* Ba2CdSe2F2 [P-4m2]: r²SCAN unit-cell parameter a 4.290 Å, lattice parameter c 9.552 Å, theoretical density 5.507 g/cc, mean NN distance 2.664 Å
* Mo3Rh2Co [P-6m2, #187]: DFT-LDA DOS near EF (about ±0.2 eV) 0.967 states/eV per atom, spin polarisation in the vicinity of the Fermi level -6.17 %, largest atomic spin magnetic moment 0.246 Bohr magnetons
* NaAg3TiS4 [P-43m, #215]: M08-SO computed Eg (direct) 5.338 eV
* cubic spinel CdIn2O4, -1% uniaxial strain along [001]: HSE computed Eg (direct) 2.627 eV, energy difference ΔE with respect to the unstrained lattice 0.411 meV per atom, uniaxial stress (tension positive) -0.933 GPa